First-principles data

the study of adsorption in HSE06 (starting from r2SCAN's structures) gives the (010) Hf$_{2}$TiN$_{2}$ surface (No. 12) a ΔE_H* (HSE06) of -0.98 eV.

the study of adsorption in HSE06 (starting from r2SCAN's structures) gives the (110) Cu$_{2}$TiAl surface (No. 225) a ΔE_H* (HSE06) of -0.84 eV.

the study of adsorption in HSE06 (starting from r2SCAN's structures) predicts that the (010) surface of Ti2NbC3 (Pnma) has a ΔE_H* (HSE06) of -0.20 eV.

the study of adsorption in HSE06 (starting from r2SCAN's structures) predicts that the (130) Ti$_{4}$AlN$_{2}$ surface (No. 63) has a ΔE_H* (HSE06) of -1.20 eV, an E$_{ads}$ of OH (HSE06) of -1.943 eV and an atomic hydrogen adsorption energy minus OH adsorption energy with the HSE06 hybrid functional of 0.74 eV.

the study of adsorption in HSE06 (starting from r2SCAN's structures) predicts that the (0001) Ag$_{3}$Au$_{3}$In surface (No. 176) has a ΔE_H* (HSE06) of 0.12 eV, a ΔE_Cl* (HSE06) of -0.40 eV and a HSE06 adsorption energy difference ΔE_H* − ΔE_Cl* of 0.52 eV.

the study of adsorption in HSE06 (starting from r2SCAN's structures) predicts that the (110) surface of Pr3GaO6 (Cmc21) (remark: at this coverage) has a ΔE_H* (HSE06) of 0.64 eV.

the study of adsorption in HSE06 (starting from r2SCAN+rVV10's structures) predicts that the (111) CsTlSe surface (No. 129) (remark: at this coverage) has a ΔE_H* (HSE06) of 0.88 eV.

the study of adsorption in HSE06 (starting from r2SCAN's structures) predicts that the (102) surface of CaCu4As3 (P4/mmm) has a ΔE_H* (HSE06) of 0.003 eV, an E$_{ads}$ of CO (HSE06) of -0.41 eV and an atomic hydrogen adsorption energy minus CO adsorption energy with the HSE06 hybrid functional of 0.41 eV.

the study of adsorption in HSE06 (starting from r2SCAN's structures) predicts that the (310) surface of Zr2ZnGa2 (P4/mbm) has a ΔE_H* (HSE06) of -0.83 eV, a ΔE_N* (HSE06) of -2.35 eV and a HSE06 adsorption energy difference ΔE_H* − ΔE_N* of 1.52 eV.

the study of adsorption in HSE06 (starting from r2SCAN's structures) gives the (001) TmCoB surface (No. 129) a ΔE_H* (HSE06) of -0.66 eV, a ΔE_N* (HSE06) of -2.52 eV and a HSE06 adsorption energy difference ΔE_H* − ΔE_N* of 1.87 eV.

the study of adsorption in HSE06 (starting from r2SCAN's structures) predicts that the (001) Zr$_{4}$Al$_{2}$S surface (No. 12) has a ΔE_H* (HSE06) of -1.46 eV.

the study of adsorption in HSE06 (starting from r2SCAN's structures) gives the (01-12) surface of delafossite AgAlO2 (R-3m) (remark: at this coverage) a ΔE_H* (HSE06) of 0.65 eV.

the study of adsorption in HSE06 (starting from r2SCAN+rVV10's structures) predicts that the (010) Cu$_{2}$CdGeSe$_{3}$S surface (No. 8) (remark: at this coverage) has a ΔE_H* (HSE06) of 0.78 eV.

the study of adsorption in HSE06 (starting from r2SCAN's structures) predicts that the (110) surface of Hf2MoHg (Fm-3m) has a ΔE_H* (HSE06) of -1.225 eV.

the study of adsorption in HSE06 (starting from r2SCAN's structures) gives the (311) surface of C15 ZrMo2 (Fd-3m) a ΔE_H* (HSE06) of -1.08 eV, a ΔE_Cl* (HSE06) of -2.75 eV and a HSE06 adsorption energy difference ΔE_H* − ΔE_Cl* of 1.67 eV.

the study of adsorption in HSE06 (starting from r2SCAN's structures) gives the (11-2) MgZrAu$_{4}$ surface (No. 12) a ΔE_H* (HSE06) of -0.26 eV, a ΔE_S* (HSE06) of -1.43 eV and a HSE06 adsorption energy difference ΔE_H* − ΔE_S* of 1.17 eV.